DFT results

Within r2SCAN+rVV10, monoclinic Ca<sub>2</sub>CrOsO<sub>6</sub> [P2<sub>1</sub>/c, monoclinic] is found to have an atomic volume of 11.0 Å^3/atom.

K2MnPdF6 [P21/c] was studied in r2SCAN+U, where its magnetic moment per atom equals 0.30 Bohr magnetons per atom.

orthorhombic CePtIn<sub>2</sub> [Cmcm, orthorhombic] was studied in GGA-PBE, where its crystallographic density D<sub>x</sub> equals 10.05 g cm⁻³, its energy above the lowest-energy combination of other phases equals 51 meV atom⁻¹, its cohesive energy (E<sub>coh</sub>) equals 4.30 eV atom⁻¹ and its total density of states (TDOS) at E<sub>F</sub> equals 2.17 per eV per atom.

Within GW (G₀W₀@r2SCAN), ReO3-type CaHfF<sub>6</sub> (start: r²SCAN) is found to have a calculated energy gap of 11.92 eV.

As measured, HgSe (F-43m) has a band gap of 0.0 eV (zero-gap material). Within r²SCAN, rhombohedral HgSe [R-3, rhombohedral] is found to have a calculated energy gap of 0.75 eV.

In the lab, FeF2 (amorphous) shows a saturation moment per atom of 1.3 μB (film, approximate; saturated at high field, below 21 K, magnetization). orthorhombic FeF<sub>2</sub> [Fddd, orthorhombic] was studied in r2SCAN+U, where its magnetic moment per atom equals 0.00 Bohr magnetons per atom.

Within r2SCAN linear response, Monte Carlo, rhombohedral VSiO<sub>3</sub> [R-3, rhombohedral] is found to have a T_N (linear response) of 644 K.

tetragonal SrLaCd [P4/mbm, tetragonal] was studied in r²SCAN, where its magnetic moment per atom equals 0.00 Bohr magnetons per atom.

Within r²SCAN, rhombohedral KCd<sub>3</sub>InO<sub>5</sub> [R3m, rhombohedral] is found to have an atomic volume of 13.9 Å^3/atom.

orthorhombic Ba<sub>3</sub>Fe<sub>2</sub>O<sub>7</sub> [Cmce, orthorhombic] was studied in r2SCAN+U fit to orders, mean field, where its mean-field Curie temperature from energy mapping equals 528 K.

tetragonal RbPd<sub>2</sub>Tl<sub>2</sub> [I4/mmm, tetragonal] was studied in r²SCAN, where its calculated energy gap equals 0.00 eV.

monoclinic CsCuFeF<sub>6</sub> [C2/m, monoclinic] was studied in r2SCAN+U, where its atomic volume equals 15.6 Å^3/atom.

tetragonal KRuO<sub>2</sub>(OH) [I4<sub>1</sub>/amd, tetragonal] was studied in r²SCAN, where its atomic volume equals 12.4 Å^3/atom.

Within r2SCAN+U, Na2MnGeO4 [Pc] is found to have a crystallographic density D<sub>x</sub> of 3.56 g cm⁻³ and an energy above the lowest-energy combination of other phases of -16 meV atom⁻¹.

monoclinic LaBe<sub>2</sub>H<sub>7</sub> [P2<sub>1</sub>, monoclinic] was studied in r²SCAN, where its magnetic moment per atom equals 0.00 Bohr magnetons per atom.

Within r²SCAN, cubic BeCo<sub>2</sub>O<sub>4</sub> [Fd-3m, cubic] is found to have a crystallographic density D<sub>x</sub> of 5.62 g cm⁻³, an energy above the lowest-energy combination of other phases of 11 meV atom⁻¹ and a cohesive energy (E<sub>coh</sub>) of 5.30 eV atom⁻¹.

orthorhombic CsHo<sub>3</sub>Te<sub>5</sub> [Pnma, orthorhombic] was studied in r2SCAN+rVV10 (remark: 4f moments left out), where its magnetic moment per atom equals 0.00 Bohr magnetons per atom.

orthorhombic KCaScF<sub>6</sub> [Imma, orthorhombic] (spin-unpolarized) was studied in r²SCAN, where its atomic volume equals 19.6 Å^3/atom.

Within HSE06, Al2SeS2 [C2/m] is found to have a calculated energy gap of 1.55 eV.

Within r2SCAN+U, Al2VO4(PO4) [P21212] is found to have an atomic volume of 16.3 Å^3/atom.

trigonal ZnNi<sub>2</sub>O<sub>3</sub> [P-3m1, trigonal] was studied in r2SCAN+U, where its site magnetic moment (max.) equals 1.67 Bohr magnetons, its volume magnetization μ<sub>0M</sub> equals 0.00 T and its magnetic energy difference ΔE = E<sub>other</sub> − E<sub>FM</sub> (lowest-energy other order) equals -58 meV per magnetic atom.

Within the RPA on formation and cohesion (on PBEsol's orbitals), CaBe2As2 [P-3m1] (remark: from grey As) is found to have a compound formation energy from RPA total energies of -0.73 eV atom⁻¹.

gamma-NaFeO<sub>2</sub> was studied in r2SCAN+U, where its maximum altermagnetic splitting ΔE<sub>max</sub> equals 0.26 eV, its average altermagnetic spin splitting equals 0.026 eV and its energy of the lowest non-altermagnetic order relative to the lowest altermagnetic order equals 64.9 meV per magnetic atom.

Within r²SCAN, orthorhombic Ta<sub>2</sub>V<sub>3</sub>B<sub>4</sub> [Immm, orthorhombic] is found to have an atomic volume of 10.6 Å^3/atom.